Crystal & Space group & Functional & Conduction-band effective mass [m₀] \\
\hline
AgSbCl6 & R-3 & r2SCAN+rVV10 & 0.78 \\
Cs$_{2}$O (caesium oxide) & P$\bar{3}$m1 & r2SCAN+rVV10 & 0.40 \\